monoclinic CoFeSi$_2$ [P2$_1$]
functional: derived from the RPA on the volume (on r²SCAN's orbitals)
RPA mass density: 6.46 g/cc

orthorhombic Ir$_5$Os$_2$Ru$_3$Re$_2$ [Amm2]
functional: derived from the RPA on the volume (on r²SCAN's orbitals)
RPA mass density: 19.85 g/cc

sulvanite-type copper tantalum selenide
functional: derived from the RPA on the volume (on r²SCAN's orbitals)
RPA mass density: 6.36 g/cc

trigonal AlLaSi$_2$ [P$\bar{3}$m1]
functional: derived from the RPA on the volume (on r²SCAN's orbitals)
RPA mass density: 4.28 g/cc

rhombohedral LaBaLiTeO$_6$ [R3]
functional: derived from the RPA on the volume (on r²SCAN's orbitals)
RPA mass density: 6.50 g/cc

orthorhombic AlMgON [Pca2$_1$]
functional: derived from the RPA on the volume (on r²SCAN's orbitals)
RPA mass density: 3.01 g/cc

BeSi2O5 [Ccc2]
functional: derived from the RPA on the volume (on r²SCAN's orbitals)
RPA mass density: 2.60 g/cc